{"compound": "low-density a-InGaZnO4 (ρ = 5.53 g/cm³)", "system": "O atom (neighbours Zn at 1.88 Å (which has 2 O), Zn at 1.90 Å (4 O), In at 2.14 Å (5 O); 3.37 Å from the defect) at an O vacancy holding one H (charge 0; as H on metal; the missing O was bonded to 2 In, 1 Ga and 1 Zn; nearest metals Zn at 1.6 Å, In at 2.1 Å, In at 2.7 Å, Ga at 3.2 Å and Zn at 3.5 Å)", "method": "HSE06 on r²SCAN geometries", "remark": "a learned potential made the glass; this form is never the stable one in HSE06", "s-like net spin within the atom's PAW radius [electrons]": 0.004, "n_p↑ − n_p↓ within the atomic PAW sphere [electrons]": 0.045}
{"compound": "amorphous In-Ga-Zn oxide (In:Ga:Zn = 4:1:1)", "system": "In atom (neighbours O at 2.12, 2.14, 2.18, 2.19, 2.20 and 2.28 Å; nearest metal In at 3.13 Å; 2.72 Å from the defect) at interstitial H (charge 0; as H on metal; nearest metals Zn at 1.7 Å, In at 2.7 Å, In at 2.7 Å, In at 2.8 Å and In at 3.0 Å)", "method": "HSE06 on r²SCAN geometries", "remark": "a learned potential made the glass; this form is never the stable one in HSE06", "s-like net spin within the atom's PAW radius [electrons]": -0.003, "n_p↑ − n_p↓ within the atomic PAW sphere [electrons]": -0.003, "d-orbital spin population in the atom's PAW sphere [electrons]": -0.001}
{"compound": "amorphous GaZnO_x (Ga/Zn = 1/5)", "system": "Zn atom (neighbours O at 1.93, 1.98 and 2.00 Å; H at 1.68 Å; nearest metal Ga at 2.95 Å; 1.68 Å from the defect) at an O vacancy holding one H (charge 0; as H on metal; the missing O was bonded to 1 Ga and 3 Zn; nearest metals Ga at 1.6 Å, Zn at 2.0 Å, Zn at 2.1 Å, Zn at 2.8 Å and Ga at 3.2 Å)", "method": "r²SCAN", "remark": "a learned potential made the glass; this form is never the stable one in HSE06", "s-like net spin within the atom's PAW radius [electrons]": 0.018, "n_p↑ − n_p↓ within the atomic PAW sphere [electrons]": 0.027, "d-orbital spin population in the atom's PAW sphere [electrons]": 0.012}
{"compound": "amorphous In-Ga-Zn-O (In:Ga:Zn = 1:4:1)", "system": "O atom (neighbours Ga at 1.83 Å (which has 5 O), Zn at 1.94 Å (4 O), Zn at 2.04 Å (5 O); 2.35 Å from the defect) at an O vacancy holding two H (charge +1; as two H on metals; the missing O was bonded to 3 Ga and 1 Zn; nearest metals Ga at 1.8 Å, Ga at 2.0 Å, Ga at 2.4 Å, Zn at 2.5 Å and Ga at 3.5 Å)", "method": "LAK on r²SCAN geometries", "remark": "a learned potential made the glass; the structure isn't a minimum in HSE06; this form is never the stable one in HSE06", "s-like net spin within the atom's PAW radius [electrons]": 0.004, "n_p↑ − n_p↓ within the atomic PAW sphere [electrons]": 0.069}
{"compound": "amorphous In-Ga-Zn-O (In:Ga:Zn = 5:1:6)", "system": "In atom (neighbours O at 2.02, 2.06, 2.14, 2.17 and 2.19 Å; nearest metal Ga at 3.07 Å; 2.64 Å from the defect) at an O vacancy (charge +1; the missing O was bonded to 1 In, 1 Ga and 2 Zn; nearest metals Ga at 1.7 Å, Zn at 1.8 Å, Zn at 2.0 Å, In at 2.6 Å and Zn at 3.3 Å)", "method": "LAK on r²SCAN geometries", "remark": "a learned potential made the glass; this form is never the stable one in HSE06", "s-like net spin within the atom's PAW radius [electrons]": -0.002, "n_p↑ − n_p↓ within the atomic PAW sphere [electrons]": -0.002, "d-orbital spin population in the atom's PAW sphere [electrons]": 0.002}
{"compound": "amorphous In-Ga-Zn-O (In:Ga:Zn = 1:1:2)", "system": "In atom (neighbours O at 2.08, 2.09, 2.14, 2.22 and 2.23 Å; nearest metal Zn at 3.04 Å; 4.62 Å from the defect) at an O vacancy holding two H (charge +1; as H2; the missing O was bonded to 2 In and 2 Zn; nearest metals In at 2.1 Å, Zn at 2.3 Å, In at 2.6 Å, Zn at 3.0 Å and Ga at 3.4 Å)", "method": "r²SCAN", "remark": "a learned potential made the glass; it may ionize in a larger cell; this form is never the stable one in HSE06", "s-like net spin within the atom's PAW radius [electrons]": 0.004, "n_p↑ − n_p↓ within the atomic PAW sphere [electrons]": 0.000, "d-orbital spin population in the atom's PAW sphere [electrons]": 0.000}
{"compound": "amorphous InZnO_x (In/Zn = 1/2)", "system": "H atom (neighbours Zn at 1.74 Å (which has 4 O), Zn at 1.79 Å (4 O), In at 2.30 Å (6 O); nearest O at 2.24 and 2.36 Å) with the most spin in its sphere at interstitial H (charge 0; as H on metal; nearest metals Zn at 1.7 Å, Zn at 1.8 Å, In at 2.3 Å, In at 2.7 Å and Zn at 3.5 Å)", "method": "r²SCAN", "remark": "a learned potential made the glass; this form is never the stable one in HSE06", "s-like net spin within the atom's PAW radius [electrons]": 0.195}
{"compound": "amorphous GaZnO_x (Ga/Zn = 1/1)", "system": "Ga atom (neighbours O at 1.81, 1.86, 1.87 and 1.91 Å; nearest metal Ga at 3.05 Å; 4.68 Å from the defect) at an O vacancy (charge +1; the missing O was bonded to 1 Ga and 3 Zn; nearest metals Ga at 1.8 Å, Zn at 2.1 Å, Zn at 2.7 Å, Ga at 2.8 Å and Zn at 3.1 Å)", "method": "LAK on r²SCAN geometries", "remark": "a learned potential made the glass; this form is never the stable one in HSE06", "s-like net spin within the atom's PAW radius [electrons]": 0.002, "n_p↑ − n_p↓ within the atomic PAW sphere [electrons]": 0.003, "d-orbital spin population in the atom's PAW sphere [electrons]": 0.001}
{"compound": "amorphous Ga-Zn oxide (Ga:Zn = 1:2)", "system": "Zn atom (neighbours O at 1.91, 1.97, 2.06, 2.10 and 2.47 Å; nearest metal Zn at 2.91 Å; 3.53 Å from the defect) at interstitial H (charge 0; as H on metal; nearest metals Zn at 1.9 Å, Zn at 1.9 Å, Zn at 2.8 Å, Ga at 2.9 Å and Ga at 3.4 Å)", "method": "r²SCAN", "remark": "a learned potential made the glass; the structure isn't a minimum in HSE06; this form is never the stable one in HSE06", "s-like net spin within the atom's PAW radius [electrons]": -0.001, "n_p↑ − n_p↓ within the atomic PAW sphere [electrons]": 0.000, "d-orbital spin population in the atom's PAW sphere [electrons]": 0.004}
{"compound": "amorphous In-Ga oxide (In:Ga = 1:2)", "system": "O atom (neighbours Ga at 1.81 Å (which has 4 O), In at 2.05 Å (6 O), In at 2.09 Å (3 O); 3.72 Å from the defect) at an O vacancy holding one H (charge 0; as H on metal; the missing O was bonded to 2 In and 1 Ga; nearest metals Ga at 1.8 Å, In at 2.2 Å, In at 2.3 Å, Ga at 3.0 Å and Ga at 3.4 Å)", "method": "LAK on r²SCAN geometries", "remark": "a learned potential made the glass; this form is never the stable one in HSE06", "s-like net spin within the atom's PAW radius [electrons]": 0.008, "n_p↑ − n_p↓ within the atomic PAW sphere [electrons]": 0.073}
{"compound": "amorphous In-Ga-Zn-O (In:Ga:Zn = 2:1:3)", "system": "In atom (neighbours O at 2.06, 2.07, 2.08, 2.18 and 2.28 Å; nearest metal Ga at 3.27 Å; 4.31 Å from the defect) at an O vacancy (charge +1; the missing O was bonded to 2 In and 2 Zn; nearest metals Zn at 2.0 Å, In at 2.1 Å, In at 2.4 Å, Zn at 2.8 Å and In at 3.4 Å)", "method": "HSE06 on r²SCAN geometries", "remark": "a learned potential made the glass; it may ionize in a larger cell; this form is never the stable one in HSE06", "s-like net spin within the atom's PAW radius [electrons]": 0.004, "n_p↑ − n_p↓ within the atomic PAW sphere [electrons]": 0.000, "d-orbital spin population in the atom's PAW sphere [electrons]": 0.000}
{"compound": "amorphous In-Ga-Zn-O (In:Ga:Zn = 4:2:3)", "system": "Zn atom (neighbours O at 1.90, 1.91, 2.07 and 2.42 Å; nearest metal Zn at 2.85 Å; 2.22 Å from the defect) at an O vacancy (charge +1; the missing O was bonded to 1 In, 1 Ga and 2 Zn; nearest metals Ga at 1.9 Å, Zn at 2.2 Å, Zn at 2.2 Å, In at 2.9 Å and Ga at 3.2 Å)", "method": "HSE06 on r²SCAN geometries", "remark": "a learned potential made the glass; this form is never the stable one in HSE06", "s-like net spin within the atom's PAW radius [electrons]": 0.011, "n_p↑ − n_p↓ within the atomic PAW sphere [electrons]": 0.020, "d-orbital spin population in the atom's PAW sphere [electrons]": 0.007}